[BEEF-vdW on rev-vdW-DF2 geometries] bare monoclinic ZrO2(-111), ordered monolayer of the thiol C12H23F3S (R-SH → RS* + H*, R = 12,12,12-trifluorododecyl, H* on a surface anion), 4.51 molecules per nm², 2 per cell (remark: this kind of calculation missed its lab check; such changes were mostly too negative; protons moved, so the layer isn't quite the equation's product): change in work function on coating (the step in the vacuum level, with no band bending) = 0.97 eV
[B3LYP-D4/C-PCM] first intermediate in the aqueous cleavage of the Si-Si bond of SiF3-Si(SiH3)(GeH3)2 (a cluster model of SiGe) by OH⁻, 3 further explicit waters, etchant at 1 mol/L, associative path; at this point: adduct: Si-Si distance (bond to the leaving group) = 2.352 Å, Si-O distance (new bond) = 1.672 Å, angle between the new bond and the bond to the leaving group = 121 degrees
[rev-vdW-DF2//r2SCAN+rVV10] β-Si3N4(0001) with 6.0 NH2 and 6.0 NH per nm², etch step (*N)2SiF2 + HF(g) + H2O(g) → (*N)SiF3 + *NH + H2O(g) (HF breaking the Si-N back bond, with H2O as the proton's relay; once the site has reacted with 1 HF; the site also has a dative bond to *NH2), 1.50 nm² cell (remark: r2SCAN+rVV10 missed its lab check on barriers; a higher saddle may lie on the way; a lower path may exist): activation barrier (from the adsorbed state) = 1.31 eV, transition-state energy (relative to the separated reactants) = -0.03 eV, reverse barrier (from the adsorbed products) = 0.85 eV
[BEEF-vdW on rev-vdW-DF2 geometries] clean RuAl(110), ordered monolayer of the amine C8H19N (R-NH2 → RNH2*, R = octyl), 3.19 molecules per nm², 2 per cell (remark: not checked against measurements; r2SCAN+rVV10's magnetism here may be an artefact): reaction energy per molecule (from the uncoated surface and the gas, negative if favourable) = -1.20 eV, work function of the uncoated surface = 4.91 eV
[HSE06 at r2SCAN's lattice] zinc-blende GaP (space group F-43m), interstitial P, charge -1, C2 symmetry, local vibrational mode: the highest of 4 found about its light atoms, mainly a stretch of P-P: harmonic wavenumber (64-site cell, one k-point) = 526 cm-1
[PBEsol ΔSCF on r2SCAN+rVV10 geometries] bare cubic TaN(100), distorted, surface Ta atom (bonded to 4 N, and to Se of the adsorbate; 0.6 Å below the adsorbate-free surface's top heavy atom) beside reacted H2Se (split into HSe (on Ta) and H (on N)), coverage 0.65 per nm² (remark: its lab check passed, but had no case like this; the thin slab distorts; the surface is metastable, as it has a lower form; the slab is probably too thin, so it may be 0.4 eV off; its calibration, in a metal, may not carry over; other products may be lower): core-level Ta 4f7/2 binding energy (from the Fermi level, calibrated to one measured line) = 23.27 eV
[B2GP-PLYP-D3(BJ)//ωB97X-D3(BJ)] gaseous Mo(CO)6, name: hexacarbonylmolybdenum (remark: this method's mean absolute error is over its lab check's limit): adiabatic electron affinity = 0.37 eV
[rev-vdW-DF2 on r2SCAN+rVV10 geometries] low-density a-SiO2, one NO molecule (remark: not checked against measurements; the glass is a bond-switching model; the search can miss sites where the gas takes an electron or reacts): solution energy at the lowest site (from the free gas, negative if bound, median over 5 cells) = -0.26 eV
[PBEsol ΔSCF on r2SCAN+rVV10 geometries] Mo(110) (clean surface), Si atom (in SiH; bonded to H, and to 4 Mo of the surface) of reacted SiH3 (split into SiH (on Mo) and 2 × H (on Mo)), coverage 0.89 per nm² (remark: not checked against measurements; other products may be lower): core-level Si 2p3/2 binding-energy shift (relative to Si bonded to 4 H in gaseous SiH4, after adding the adsorbate-free surface's work function) = -3.58 eV
[HSE06 on r2SCAN geometries] amorphous In-Ga-Zn oxide (In:Ga:Zn = 2:3:1), Ga atom (bonded to 5 O; to 4 O without the defect; 3.92 Å from the defect) at interstitial H (charge -1; as a hydroxyl; nearest metals Zn at 2.3 Å, Zn at 2.4 Å, In at 2.6 Å, Ga at 2.6 Å and Ga at 2.7 Å) (remark: such values missed their lab check; a learned potential made the glass; metals trap two of the electrons, and in HSE06 such forms are almost never as stable as charge +1; includes a lasting rearrangement of the glass; the sign means little, as η is near 1): quadrupole coupling C_Q of ⁷¹Ga = -16.3 MHz
[r2SCAN] bixbyite In2O3 (space group Ia-3), Re on In's site, on the In site with 6 O neighbours at a mean 2.19 Å, net spin 1 μB at charge +3 and 2 μB at charge +2 (remark: the host also self-traps holes; from an extrapolated curve; such barriers missed their lab check, and real ones can be far lower): classical capture barrier from the configuration-coordinate curves (hole capture at charge +2) = 0.00 eV, Marcus capture barrier (hole capture at charge +2) = 0.00 eV
[r2SCAN ΔSCF on r2SCAN+rVV10 geometries] amino-functionalized (001) facet of monoclinic-phase HfO2, carrying 3.8 NH2 bridges and 3.8 OH bridges per nm², surface O atom (bonded to N and 2 Hf; 0.2 Å below the adsorbate-free surface's top heavy atom) beside reacted XeF2 (split into Xe (with no bond to the surface) and 2 × F (on Hf)), coverage 0.95 per nm² (remark: its lab check passed, but had no case like this; the surface is metastable, as it has a lower form; other products may be lower): core-level O 1s binding energy (from the vacuum level of the adsorbate-free surface, calibrated to one measured line) = 537.50 eV, core-level O 1s binding-energy shift (relative to the substrate's own line) = 2.79 eV, initial-state part of the O 1s shift (relative to the substrate's own line) = 2.05 eV, final-state (screening) part of the O 1s shift (relative to the substrate's own line) = 0.74 eV
[optB86b-vdW on r2SCAN geometries] nickel monoaluminide (space group Pm-3m, #221), Os in solid solution, rich limits set by the pure elements or spontaneous vacancies, ignoring other compounds (remark: the same calculation in r2SCAN missed its lab check): equilibrium activation energy of diffusion by Ni vacancies, from its most stable site (Ni-rich) = 4.67 eV, equilibrium activation energy of diffusion by Ni vacancies, from its most stable site (Al-rich) = 3.61 eV
[binary-encounter-Bethe (BEB) theory on G0W0 levels//ωB97X-D3(BJ)] gaseous Zn(tBu), name: (tert-butyl)zinc (remark: not checked against measurements): electron energy at the peak of the ionization cross section = 74 eV
[DD-PBE0 on HSE06 geometries] alpha-gallium(III) nitride, B-Fe pair (BGa–FeGa), charge +1, spin 3, about C1 symmetry, nucleus: Ga with 4 N at 1.93 to 1.95 Å, 3.16 Å from the atom with the most spin (remark: a state with opposed spins is lower; not HSE06's ground state): quadrupole coupling eQVzz/h of ⁶⁹Ga = 11.2 MHz, net spin on the atom (in its Voronoi cell) = 0.006 electrons
[LAK on r2SCAN geometries] heavily doped β-Ga2O3 (C2/m) in which La occupies 1.67% of the Ga positions (N_La = 6.3×10²⁰ cm⁻³), periodic array of neutral dopants, site beside 6 O, at the undoped r2SCAN lattice, no spin-orbit coupling (remark: not checked against measurements): shift on doping of the lowest level into which the valence band edge splits = -0.132 eV, spectral weight of the lowest level into which the valence band edge splits = 8 %, shift on doping of the second-lowest level into which the valence band edge splits = 0.011 eV, spectral weight of the second-lowest level into which the valence band edge splits = 87 %
[rev-vdW-DF2] 4H-polytype SiC(0001) with every topmost Si atom bearing one OH, ordered monolayer of the aminosilane C10H17NSi (O-H* + R-SiMe2(NMe2) → O-SiMe2R* + HNMe2, R = phenyl), 2.04 molecules per nm², 1 per cell (remark: this kind of calculation missed its lab check; on the hexagonally stacked one of this polytype's two terraces; such tilts were far too large; the reference surface relaxed to a lower form): tilt of the tails from the surface normal = 58 degrees
[LAK on r2SCAN geometries] low-density amorphous structure of InGaZnO4 at 4.75 grams per cubic centimetre, O atom (bonded to 1 In and 3 Zn; 3.64 Å from the defect) at interstitial H (charge +1; as a hydroxyl; nearest metals Ga at 2.4 Å, Zn at 2.6 Å, In at 2.7 Å, Ga at 3.2 Å and Zn at 3.3 Å) (remark: such values missed their lab check; a learned potential made the glass; includes a lasting rearrangement of the glass): quadrupole coupling C_Q of ¹⁷O = -2.73 MHz
[r2SCAN with half a core hole] amorphous In-Ga-Zn oxide (In:Ga:Zn = 4:1:1), O atom (of a hydroxyl; neighbours In at 2.09 Å (which has 6 O), In at 2.19 Å (5 O); H at 0.976 Å; 0.98 Å from the defect) at interstitial H (charge +1; as a hydroxyl; nearest metals Zn at 2.5 Å, In at 2.6 Å, In at 2.6 Å, In at 3.3 Å and Zn at 3.4 Å) (remark: such values missed their lab check; a learned potential made the glass): shift of the onset of the O K-edge absorption (relative to the same atom without the defect) = 2.10 eV, shift of the centroid of the O K-edge absorption (relative to the same atom without the defect) = 1.43 eV
[RPBE ΔSCF on r2SCAN+rVV10 geometries] bare Rh(111), C atom (bonded to 3 C, and to Rh of the surface) of intact adsorbed Pt(MeCp)Me3, coverage 1.01 per nm² (remark: its lab check passed, but had no case like this; partly dissociated, with a bond stretched by over 18%): core-level C 1s binding energy (from the Fermi level, calibrated to one measured line) = 283.66 eV
[r2SCAN] tetragonal lead titanium oxide, Rh atom occupying a Pb lattice site (RhPb) (remark: the spin is unsure): unpaired electrons (charge 0) = 1, unpaired electrons (charge -1) = 0.0, local moment on the Rh atom (charge 0, in its PAW sphere) = 0.75 μB
[binary-encounter-Bethe (BEB) theory on G0W0 levels//ωB97X-D3(BJ)] gaseous BH2(OSiMe3), name: (trimethylsiloxy)borane (remark: not checked against measurements): electron-impact ionization rate coefficient (Maxwellian electrons, kT = 2 eV) = 2.4e-16 m³/s, electron-impact ionization rate coefficient (Maxwellian electrons, kT = 3 eV) = 2.5e-15 m³/s, electron-impact ionization rate coefficient (Maxwellian electrons, kT = 5 eV) = 1.9e-14 m³/s, electron-impact ionization rate coefficient (Maxwellian electrons, kT = 10 eV) = 1.1e-13 m³/s
[r2SCAN] Ta3B4 (space group Immm) (remark: not checked against measurements): share of the Fermi surface area (open sheets) = 81 %, share of the Fermi surface area (closed electron pockets) = 20 %
[r2SCAN] hafnium zirconate (space group Pc, #7), Ga-La pair (GaHf–LaZr), polar orthorhombic phase, Hf and Zr in alternate (001) planes, charge -2, atom: Ga with 6 O at 1.88 to 2.44 Å, part of the defect: Bader charge of Ga (ground state) = 1.97 e
[r2SCAN] amorphous Ga-Zn-O with Ga:Zn = 1:2, Ga atom (bonded to 4 O; 2.80 Å from the defect) at interstitial H (charge -1; as a hydroxyl; nearest metals Ga at 2.4 Å, Ga at 2.5 Å, Zn at 2.8 Å, Ga at 2.8 Å and Zn at 3.3 Å) (remark: such values missed their lab check; a learned potential made the glass; it may ionize in a larger cell; metals trap two of the electrons, and in HSE06 such forms are almost never as stable as charge +1; includes a lasting rearrangement of the glass): quadrupole coupling C_Q of ⁷¹Ga = -19.0 MHz, field-gradient asymmetry η = 0.07
[rev-vdW-DF2] NH3 adsorbed on the Ru/Si-terminated (110) facet of RuSi with CsCl-type structure at an N precoverage of 6.2 per nm², 0.97 nm² cell (remark: the surface itself rearranges): shortest bond from adsorbate N to surface Si = 1.93 Å, longest N-H bond length within the adsorbate = 1.05 Å
[LC-ωPBE-D3(BJ)/SMD//B3LYP-D4] Ti-O hydrolysis step in acidic wet etching of TiO2 (modeled by the Ti(OH)3-OTi(OH)3 cluster) with aqueous H3O⁺, 6 further explicit waters, etchant at 1 mol/L, hydrolysis (remark: this method missed its lab check; the change with temperature is unreliable; the metal has fewer neighbors than in many solids, so may react far more easily than its film; the metal may hold too few waters; ωB97M-V's barriers on metals are below measured ones; forms with a further bridge, which can be much lower, were left out): log10 of the Eyring rate per bond in s⁻¹ (80 °C, 1 mol/L of etchant) = 6.4, log10 of the Eyring rate per bond in s⁻¹ (160 °C, 1 mol/L of etchant) = 7.6
[PBEsol ΔSCF on HSE06 geometries] amorphous Al2O3 on amorphous InGaZnO4, O atom (bonded to 1 Ga at 1.81 Å, 1 Zn at 1.91 Å and 1 In at 2.21 Å; 5.6 Å from the defect's centre; 1.7 Å into the amorphous InGaZnO4 from the interface) at an O vacancy with added 2 H (charge +4; 1.9 Å into the amorphous InGaZnO4 from the interface) in a stack (remark: atoms' shifts narrowly missed their lab check; one small model of the interface; includes a wider rearrangement of the stack; atoms move off their sites; the passivant doesn't stay bonded at the defect): core-level O 1s binding-energy shift (relative to the same atom without the defect) = 0.87 eV, initial-state part of the O 1s shift (relative to the same atom without the defect) = 0.97 eV, final-state (screening) part of the O 1s shift (relative to the same atom without the defect) = -0.10 eV
[RPBE//rev-vdW-DF2] HCOOH* → COOH* + H* on Ru(10-15) precovered with 1.2 dmbd nm⁻², 1.69 nm² cell, dmbd: 2,3-dimethylbutadiene (remark: not checked against measurements; an adsorbed state may be short-lived): reaction energy (each species adsorbed separately) = -0.69 eV
[binary-encounter-Bethe (BEB) theory on Hartree-Fock orbitals with an ωB97M-V threshold] gaseous GeCl3(OCH2CF3), name: trichloro(2,2,2-trifluoroethoxy)germane (remark: this method missed its lab check): peak total electron-impact ionization cross section = 18.1 Å²
[r2SCAN+rVV10] a shorted capacitor of tetragonal (P42/nmc) HfO2 (100) between N-ended TiN(111) electrodes, 8 cation planes thick, clamped to the polar phase's lattice, pseudocubic indices, fourfold axis in the plane along the polar phase's long axis, rock-salt TiN strained to fit the film, abrupt single-domain model, at the wider of its two interfaces (remark: not checked against measurements; an electrode reconstructed; the film reconstructed here): areal density of contacts from the film's O to the electrode's Ti = 7.6 per nm², shortest length of contacts from the film's O to the electrode's Ti = 1.93 Å, mean length of contacts from the film's O to the electrode's Ti = 2.21 Å, areal density of contacts from the film's Hf to the electrode's N = 3.8 per nm², shortest length of contacts from the film's Hf to the electrode's N = 2.02 Å, mean length of contacts from the film's Hf to the electrode's N = 2.15 Å
[PBEsol on rescaled r2SCAN geometries] scandium trialuminide (space group Pm-3m, #221), freestanding [100]-oriented nanowire, 2.53 nm in diameter,, 120 atoms per repeat, as Al90Sc30: density of states at the Fermi level = 0.353 states/(eV atom)